First-principles data

vdW-DF2 run on PtSe2 [Pa-3] (remark: doubtful: it includes the strain energy of another functional's geometry) finished: energy relative to the P21/c structure = 118.9 meV/atom
r2SCAN+D3(BJ) run on gold monosulfide (AuS) [#225] (remark: doubtful) finished: energy relative to the P21/c structure = 214.7 meV/atom